Computed values

crystal; space group; system; functional; remark; result
bare (100) face of TiN; -; "surface Ti atom (bonded to 5 N, and to N of the adsorbate; 0.2 Å above the adsorbate-free surface's top heavy atom) beside the adsorbed product of the step SiMe3(NHSiMe3) → SiMe3* + NHSiMe3*, surface coverage 0.86 nm⁻²"; r2SCAN ΔSCF on r2SCAN+rVV10 geometries; "its lab check passed, but had no case like this; the program warned about the relaxation's electronic state; the product may have lower forms"; "ΔE_B(Ti 2p3/2) relative to the substrate line 0.59 eV; Ti 2p3/2 CLS in the initial-state approximation, relative to the substrate peak 0.58 eV; final-state component of the Ti 2p3/2 CLS (referenced to the substrate line) 0.01 eV"
gas-phase dissociative electron attachment e⁻ + SnMe2(OMe)2 → SnMe2(OMe)⁻ + OCH3; -; -; CCSD(T)//ωB97X-D3(BJ); not checked against measurements; E_th (thermochemical, 0 K) 1.61 eV
hydroxylated rutile SnO2(110), with 4.7 terminal OH and 4.7 bridging OH per nm²; -; "reaction O-SnI3* + H2O → O-SnI2(OH)* + HI (co-reactant's ligand exchange; following O-H* + SnI4 → O-SnI3* + HI; the grafted Sn is bonded to one O and one OH of the surface), periodic cell with a 1.29 nm² cross section"; rev-vdW-DF2//r2SCAN+rVV10; "not checked against measurements; sensitive to the slab's thickness"; "ΔE_ads of the pre-reaction complex (negative when bound) -0.61 eV; final-state energy with the by-product desorbed, referenced to the isolated reactants 0.82 eV; reaction energy from separated reactants to separated products at the most favorable site found 0.64 eV; pre-desorption reaction energy E_rxn (vs. separated reactants) 0.53 eV; desorption energy E_des of the gaseous product 0.28 eV"
rhombohedral LaAlO3; R-3c; Sr_La, global-minimum configuration found for each charge state; DD-r2SCAN; "rough, as the host's stress is far from linear; not checked against measurements"; "ΔV_rel (q = -1, E_F = E_V) 0.1 Å3; charge-state -1 relaxation volume, Fermi level pinned to the conduction band edge 1.4 Å3; formation energy shift per percent of tensile biaxial (001) strain, q = -1, at E_F = E_V 13 meV/%; ∂E_form/∂ε for [100] uniaxial loading with free lateral relaxation, tensile strain positive, charge -1, Fermi energy at the VBM 3 meV/%"